Within r2SCAN, bismuth replacing magnesium (6-fold site) in ordered inverse spinel magnesium orthotitanate (sublattice concentration 1/8) is found to have a calculated largest energy gap near the Fermi level of 1.667 eV and a calculated highest occupied to lowest unoccupied eigenvalue gap of 0.329 eV.
Neutral antisite calcium on the arsenic sublattice in AsCa$_{3}$P$_{2}$ (space group P$\bar{6}$2m) (36-site supercell) was studied in DD-r2SCANH, where its calculated largest energy gap near the Fermi level equals 0.511 eV and its maximum site-projected spin moment equals 0.080 Bohr magnetons.
A neutral Ga vacancy (site 2 of 6) in InGa6AlN8 (space group P3m1) (48-atom cell) was studied in B1WC (remark: doubtful: the moment doesn't fit the electron count, so bands are partly filled on this k-mesh), where its calculated largest energy gap near the Fermi level equals 0.624 eV, its calculated highest occupied to lowest unoccupied eigenvalue gap equals 0.000 eV, its cell spin magnetic moment equals 2 Bohr magnetons and its maximum site-projected spin moment equals 0.449 Bohr magnetons.
Indium replacing thallium (site 2 of 2) in Cu$_{4}$NaO$_{12}$Te$_{2}$Tl$_{3}$ (space group C2/m) (sublattice concentration 1/6) was studied in HSE06 (remark: not the ground state), where its calculated largest energy gap near the Fermi level equals 1.681 eV, its calculated highest occupied to lowest unoccupied eigenvalue gap equals 1.681 eV, its cell spin magnetic moment equals 8 Bohr magnetons and its maximum site-projected spin moment equals 0.743 Bohr magnetons.